First-principles data

Mn4Pd8MgInBi2 in C2/m by PBEsol+DMFT => largest persistent d-electron local moment in the paramagnet 3.981 Bohr magnetons, maximum equal-time d-shell moment 4.055 Bohr magnetons
W2Ru in P-3m1, on the lattice of V2Ru by PBEsol+DMFT => largest persistent d-electron local moment in the paramagnet 0.121 Bohr magnetons, maximum equal-time d-shell moment 1.503 Bohr magnetons, mass enhancement factor 1.065
CrAu2Ni in I-4m2, -3.6% uniaxial strain along [110], other dimensions held by PBEsol+DMFT => largest persistent d-electron local moment in the paramagnet 4.012 Bohr magnetons, maximum equal-time d-shell moment 4.150 Bohr magnetons
Ruddlesden–Popper Sr3V2O7 in I4/mmm, at a pressure of 3 GPa by PBEsol+DMFT => largest persistent d-electron local moment in the paramagnet 0.460 Bohr magnetons, maximum equal-time d-shell moment 1.575 Bohr magnetons, mass enhancement factor 1.728
TiMn2S6 in C2/m, at 4 GPa by PBEsol+DMFT => largest persistent d-electron local moment in the paramagnet 2.629 Bohr magnetons, maximum equal-time d-shell moment 2.962 Bohr magnetons
MnCo4Al2Cd in Pmmm by PBEsol+DMFT => largest persistent d-electron local moment in the paramagnet 3.197 Bohr magnetons, maximum equal-time d-shell moment 3.434 Bohr magnetons
CsTlRuBr6 in P42/mmc by PBEsol+DMFT => largest persistent d-electron local moment in the paramagnet 1.747 Bohr magnetons, maximum equal-time d-shell moment 2.142 Bohr magnetons
Ir2Co in C2/m by PBEsol+DMFT => largest persistent d-electron local moment in the paramagnet 0.683 Bohr magnetons, maximum equal-time d-shell moment 1.627 Bohr magnetons, mass enhancement factor 1.626